Simulation summary

formula	symmetry	functional	remark	energy of mixing from NbMo4CuAl2 and NbMo4PtAl2 in the Pm structure [meV/atom]
Nb2Mo8CuPtAl4	Cm	HSE06	doubtful: it includes the strain energy of another functional's geometry	-10.58